Simulation summary

CaPtGeO₆ in P3̄1c | r²SCAN | average phonon frequency of the Ca atoms 198 cm-1 | average phonon frequency of the Pt atoms 202 cm-1 | average phonon frequency of the Ge atoms 243 cm-1 | average phonon frequency of the O atoms 457 cm-1